First-principles data

crystal, symmetry, theory, remark, result
Se3SrTe, Pnma, r²SCAN+rVV10, -, shear elastic modulus 25.8 GPa; elastic modulus 66.2 GPa; Poisson ratio (ν) 0.28; volumetric mass density 5.58 g/cm3; bulk modulus B 50.3 GPa; elastic anisotropy index Aᵁ 0.60
layered double perovskite Bi2CdCl12Cs4, -, r²SCAN+rVV10, -, "in-plane (ab) hole effective mass 1.4 m_e; m*_h,∥c 1.6 m_e"
C32H26CoF6N2O6, P-1, r²SCAN+rVV10, -, volume magnetization μ_0M 0.049 T
SrLa2Rh9, R-3m, r²SCAN, -, unscreened free-electron (Drude) plasma energy 3.52 eV; minimum unscreened plasma energy over polarizations 2.84 eV; lowest plasmon energy 10.11 eV; plasmonic figure of merit −ε′/ε″ at 633 nm 0.35; opaque-surface solar absorptance α_sol 35 %; daylight transmittance of a 10 nm film 19 %
YNiPd2Ga4, R-3m, r²SCAN, "metallic, and in good metals electrons carry most of the heat", ratio of bulk to shear moduli (K/G) 3.30; longitudinal sound velocity 4.47 km s⁻¹; transverse sound velocity 2.08 km s⁻¹; average sound velocity 2.34 km s⁻¹; θ_D 274 K; minimum lattice thermal conductivity 0.74 W m-1 K-1
GaGeLaSr, Amm2, r²SCAN, -, "plasma frequency 1.89 eV; √⟨v_F²⟩ 3.59 ×10⁵ m/s; bulk resistivity × electron mean free path 51.5 ×10⁻¹⁶ Ω m²; minimum plasma energy ħω_p 1.52 eV; ω_p,max 2.18 eV; resistivity–mean free path product along the best axis 41.7 ×10⁻¹⁶ Ω m²"
Ac3CeK4O8, R-3m, HSE06, -, size of the largest magnetic moment inside any cerium atomic sphere 0.94 μ_B
CrGeOS, Amm2, r²SCAN+rVV10, -, d_NN(Ge–O) 1.83 Å; d_NN(Cr–O) 1.96 Å; d_NN(Cr–S) 2.39 Å